## Pt(111) with one fcc-bound O atom per four top-layer Pt atoms (2×2 periodicity), C atom (in C9H9O3Ru; bonded to O and Ru) of the adsorbed product of the step Ru(dmbd)(CO)3 → C9H9O3Ru* + H* (Ru(dmbd)(CO)3 dissociates at a C-H bond of one of the diene's methyls; dmbd = 2,3-dimethylbutadiene), adsorbate coverage of 0.94 per nm²
RPBE ΔSCF on r2SCAN+rVV10 geometries results
remark: its lab check passed, but had no case like this; the program warned about the relaxation's electronic state; the product may have lower forms
C 1s BE (vs. E$_{F}$, one-point calibration to experiment): 286.15 eV

## hydroxylated m-HfO$_{2}$(001) at a bridging OH coverage of 7.6 nm⁻², C atom (in C3H8HfN; bonded to 3 H and N) of the adsorbed product of the step O-H* + (O)2Hf(NEtMe)2* → (O)3Hf(NEtMe)* + HNEtMe (earlier: Hf(NEtMe)4 binds at O-H and loses NEtMe as HNEtMe, then the grafted group loses NEtMe as HNEtMe to another O-H), adsorbate coverage of 0.95 per nm²
r2SCAN ΔSCF on r2SCAN+rVV10 geometries results
remark: its lab check passed, but had no case like this; the product may have lower forms
C 1s binding energy (referenced to the vacuum level of the adsorbate-free surface, calibrated to one measured line): 290.90 eV

## adsorbate-free W(110), C atom (in CO; bonded to O, and to 4 W of the surface) of the adsorbed product of the step CCTBA → CO* + C11H10Co2O5* (CCTBA dissociates at its Co-C bond), adsorbate coverage of 0.88 per nm²
PBEsol ΔSCF on r2SCAN+rVV10 geometries results
remark: its lab check passed, but had no case like this; the product may have lower forms
C 1s BE (vs. E$_{F}$, one-point calibration to experiment): 284.92 eV

## SiO$_{2}$(101) (α-cristobalite, single SiOH: 4.9 nm⁻²), C atom (in C2H6O2Sb; bonded to 3 H and C) of the adsorbed product of the step O-Sb(OEt)2* + H2O → O-Sb(OH)(OEt)* + EtOH (earlier: Sb(OEt)3 binds at O-H and loses OEt as EtOH), adsorbate coverage of 0.61 per nm²
PBEsol ΔSCF on r2SCAN+rVV10 geometries results
remark: its lab check passed, but had no case like this; the product may have lower forms; less sure, as electrons probably drifted into a level that the hole pulls down
C 1s binding energy (referenced to the vacuum level of the adsorbate-free surface, calibrated to one measured line): 290.60 eV

## hydroxylated wurtzite ZnO(0001), with 5.6 bridging OH per nm², C atom (in C4H12GaN2; bonded to 3 H and N; C-N 1.44 Å; one of 2 alike) of the adsorbed product of the step O-H* + Ga(NMe2)3 → O-Ga(NMe2)2* + HNMe2, coverage 0.92 per nm²
HSE06 ΔSCF on r2SCAN+rVV10 geometries results
remark: its lab check passed, but had no case like this; the slab has an unscreened polarization field; the slab's own field lowers the top's lines by roughly 0.2 eV against the substrate's; the product may have lower forms
C 1s binding energy (referenced to the vacuum level of the adsorbate-free surface, calibrated to one measured line): 288.47 eV

## bare CoSi2(111), ending in a Si-Co-Si trilayer, C atom (in CH3; bonded to 3 H, and to Si and Co of the surface) of reacted InMe3 (split into CH3In (on Co and Si), CH3 (on Co and Si) and CH3 (on Si)), coverage 0.91 per nm²
r2SCAN ΔSCF on r2SCAN+rVV10 geometries results
remark: its lab check passed, but had no case like this; other products may be lower
C 1s BE (vs. E$_{F}$, one-point calibration to experiment): 283.87 eV

## α-Al$_{2}$O$_{3}$ (0001) (hydroxylated, bridging OH: 15.3 nm⁻²), C atom (in C10H14IrO4; bonded to 3 H and C; C-C 1.52 Å; one of 2 alike) of the adsorbed product of the step O-H* + Ir(acac)3 → O-Ir(acac)2* + Hacac, adsorbate coverage of 0.73 per nm²
HSE06 ΔSCF on r2SCAN+rVV10 geometries results
remark: its lab check passed, but had no case like this; the product may have lower forms
C 1s binding energy (referenced to the vacuum level of the adsorbate-free surface, calibrated to one measured line): 289.13 eV

## TiN(111) covered by 2/3 ML O + 1/3 ML OH, both on the N sites that continue the bulk lattice, C atom (in C2H6Al; bonded to 3 H and Al; C-Al 1.95 Å) of the adsorbed product of the step O-H* + AlMe3 → O-AlMe2* + CH4, adsorbate coverage of 1.08 per nm²
RPBE ΔSCF on r2SCAN+rVV10 geometries results
remark: its lab check passed, but had no case like this; an idealized termination; the product may have lower forms; the hole is probably overscreened in this small cell
C 1s BE (vs. E$_{F}$, one-point calibration to experiment): 283.51 eV

## β-Si$_{3}$N$_{4}$ (10$\bar{1}$0) with surface densities of 4.5 nm⁻² for NH$_{2}$ and 4.5 nm⁻² for NH, C atom (bonded to 3 H and Ga; C-Ga 1.99 Å) of intact adsorbed GaMe3, adsorbate coverage of 0.76 per nm²
HSE06 ΔSCF on r2SCAN+rVV10 geometries results
remark: its lab check passed, but had no case like this
C 1s binding energy (referenced to the vacuum level of the adsorbate-free surface, calibrated to one measured line): 287.56 eV

## bare m-ZrO$_{2}$($\bar{1}$11) surface, C atom (bonded to H and 2 C; one of 4 alike) of intact adsorbed benzotriazole, adsorbate coverage of 0.75 per nm²
r2SCAN ΔSCF on r2SCAN+rVV10 geometries results
remark: its lab check passed, but had no case like this
C 1s binding energy (referenced to the vacuum level of the adsorbate-free surface, calibrated to one measured line): 290.82 eV

## adsorbate-free Co(0001), C atom (bonded to 4 C) of intact adsorbed tBuCOOH, adsorbate coverage of 1.19 per nm²
r2SCAN ΔSCF on r2SCAN+rVV10 geometries results
remark: its lab check passed, but had no case like this; the hole is probably overscreened in this small cell; a charge-transfer final state, so the main line may lie higher
C 1s BE (vs. E$_{F}$, one-point calibration to experiment): 286.07 eV

## hydroxylated cubic bixbyite In$_{2}$O$_{3}$(111) (3.4 bridging OH/nm²), C atom (bonded to H and 2 O, and to O of the surface) of intact adsorbed HCOOH, adsorbate coverage of 0.56 per nm²
PBEsol ΔSCF on r2SCAN+rVV10 geometries results
remark: at best metastable, as a reacted form is lower
C 1s binding energy (referenced to the vacuum level of the adsorbate-free surface, calibrated to one measured line): 292.83 eV

## bare Cu(111), C atom (bonded to 3 H and O; C-O 1.42 Å; one of 2 alike) of intact adsorbed Al(OMe)3, coverage 1.14 per nm²
RPBE ΔSCF on r2SCAN+rVV10 geometries results
remark: its lab check passed, but had no case like this
C 1s BE (vs. E$_{F}$, one-point calibration to experiment): 285.75 eV

## adsorbate-free Rh(111), C atom (bonded to 3 C and Ru) of intact adsorbed Ru(EtCp)2, adsorbate coverage of 1.01 per nm²
RPBE ΔSCF on r2SCAN+rVV10 geometries results
remark: its lab check passed, but had no case like this; partly dissociated, with a bond stretched by over 18%; a charge-transfer final state, so the main line may lie higher
C 1s BE (vs. E$_{F}$, one-point calibration to experiment): 284.67 eV

## H/Ru(0001) (1 ML, fcc hollow), C atom (in a molecule with no bond to the surface; bonded to 2 H and 2 C; one of 2 alike) of intact adsorbed Ru(EtCp)2, adsorbate coverage of 0.99 per nm²
RPBE ΔSCF on r2SCAN+rVV10 geometries results
remark: its lab check passed, but had no case like this
C 1s BE (vs. E$_{F}$, one-point calibration to experiment): 284.50 eV

## clean C54-TiSi$_{2}$(001) slab, C atom (in C6MoO5; bonded to O and Mo; C-O 1.15 Å, C-Mo 2.05 Å; one of 4 alike) of reacted Mo(CO)6 (split into C6MoO5 (on Si and Ti) and O (on Si and Ti)), adsorbate coverage of 0.64 per nm²
r2SCAN ΔSCF on r2SCAN+rVV10 geometries results
remark: its lab check passed, but had no case like this; the thin slab distorts; the surface is metastable, as it has a lower form; other products may be lower
C 1s BE (vs. E$_{F}$, one-point calibration to experiment): 286.10 eV

## Si0.5Ge0.5(100)-(2×1), with one Cl on each dimer atom, C atom (bonded to H and 2 C; one of 5 alike) of intact adsorbed aniline, coverage 0.82 per nm²
PBEsol ΔSCF on r2SCAN+rVV10 geometries results
remark: one random arrangement of the alloy
C 1s binding energy (referenced to the vacuum level of the adsorbate-free surface, calibrated to one measured line): 290.31 eV

## bare diamond(100), with symmetric dimers (2×1), surface C atom (bonded to 3 C, and to C of the adsorbate; 0.2 Å above the adsorbate-free surface's top heavy atom) beside reacted SiMe3(NMe2) (split into C4H12NSi (on C) and CH3 (on C)), coverage 0.99 per nm²
r2SCAN ΔSCF on r2SCAN+rVV10 geometries results
remark: its lab check passed, but had no case like this; other products may be lower
C 1s binding energy (referenced to the vacuum level of the adsorbate-free surface, calibrated to one measured line): 290.70 eV
C 1s binding energy shift relative to the substrate peak: -0.25 eV
C 1s CLS in the initial-state approximation, relative to the substrate peak: -0.20 eV
final-state (screening) contribution to the C 1s binding energy shift from the substrate line: -0.05 eV

## bare (010)-oriented β-Ga$_{2}$O$_{3}$ surface, C atom (in C2H5; bonded to 2 H and C, and to Ga of the surface) of reacted AlEt3 (split into C4H10Al (on Ga and O) and C2H5 (on Ga)), adsorbate coverage of 0.73 per nm²
HSE06 ΔSCF on r2SCAN+rVV10 geometries results
remark: its lab check passed, but had no case like this; the surface is metastable, as it has a lower form; other products may be lower
C 1s binding energy (referenced to the vacuum level of the adsorbate-free surface, calibrated to one measured line): 289.40 eV

## bare cubic TaN(100), distorted, C atom (bonded to H, 2 C and Co; one of 4 alike) of intact adsorbed CoCp2, coverage 0.65 per nm²
PBEsol ΔSCF on r2SCAN+rVV10 geometries results
remark: its lab check passed, but had no case like this; the thin slab distorts; the surface is metastable, as it has a lower form; partly dissociated, with a bond stretched by over 18%; the slab is probably too thin, so it may be 0.4 eV off
C 1s BE (vs. E$_{F}$, one-point calibration to experiment): 284.29 eV